We ran r2SCAN+U on cubic BiCu6O8Br (space group Fm-3m) and found that its magnetic moment is 0.00 Bohr magnetons per atom.